Computed values

1. intermediate in the aqueous cleavage of the Ga-As bond of GaCl2(H2O)-AsH2 (a cluster model of GaAs) by water, 3 further explicit waters, in pure water, hydrolysis; at this point: with the bond whole and no new group other than water on the metal: ωB97M-V/SMD//B3LYP-D4 Wiberg bond index of the Ga–As bond to the leaving group 0.70, IAO net charge q(Ga) of the central atom 0.86 e, IAO partial charge of the leaving arsenic atom 0.41 e
2. transition state 1 in the aqueous-phase Ga–As scission of the GaAs model cluster Ga(OH)₂(H₂O)-AsH₂ by HBr, 3 further explicit waters, etchant at 1 mol/L, its parts already together, a path on which the metal first binds the new group; at this point: Ga-Br forms: ωB97M-V/SMD//B3LYP-D4 Wiberg bond index of the Ga–As bond to the leaving group 0.99, IAO net charge q(Ga) of the central atom 0.97 e, IAO partial charge of the leaving arsenic atom -0.09 e, Ga-Br Wiberg bond order (forming bond) 0.30
3. intermediate IM2 in the attack of H₂SO₄ on Ga(OH)₂(H₂O)-AsH₂ (a molecular model of GaAs) leading to Ga–As cleavage in water, 3 further explicit waters, etchant at 1 mol/L, its parts already together, a path on which the metal first binds the new group; at this point: with the bond whole and a new group other than water on the metal: ωB97M-V/SMD//B3LYP-D4 Wiberg bond index of the Ga–As bond to the leaving group 0.58, IAO net charge q(Ga) of the central atom 1.15 e, IAO partial charge of the leaving arsenic atom 0.36 e
4. first-formed intermediate in the aqueous reaction of H₂SO₄ with the GaAs model cluster Ga(OH)₂(H₂O)-AsH₂ that cleaves the gallium–arsenic bond, 3 further explicit waters, etchant at 1 mol/L, its parts already together, a path on which the metal first binds the new group; at this point: with the bond whole and no new group other than water on the metal: ωB97M-V/SMD//B3LYP-D4 Wiberg bond index of the Ga–As bond to the leaving group 0.60, IAO net charge q(Ga) of the central atom 1.23 e, IAO partial charge of the leaving arsenic atom 0.37 e
5. second transition state (TS2) in the mechanism by which H₂SO₄ cleaves the Ga–As bond of Ga(OH)₂(H₂O)-AsH₂ (a cluster representing GaAs) in water, 3 further explicit waters, etchant at 1 mol/L, its parts already together, a path on which the metal first binds the new group; at this point: Ga-O forms: ωB97M-V/SMD//B3LYP-D4 Wiberg bond index of the Ga–As bond to the leaving group 0.68, IAO net charge q(Ga) of the central atom 1.15 e, IAO partial charge of the leaving arsenic atom 0.41 e, Ga-O Wiberg bond order (forming bond) 0.12
6. transition state 1 in the aqueous-phase Ga–As scission of the GaAs model cluster Ga(OH)₂(H₂O)-AsH₂ by H₃PO₄, 2 further explicit waters, etchant at 1 mol/L, a path on which the metal first binds the new group; at this point: Ga-O forms: ωB97M-V/SMD//B3LYP-D4 Wiberg bond index of the Ga–As bond to the leaving group 1.01, IAO net charge q(Ga) of the central atom 1.04 e, IAO partial charge of the leaving arsenic atom -0.07 e, Ga-O Wiberg bond order (forming bond) 0.12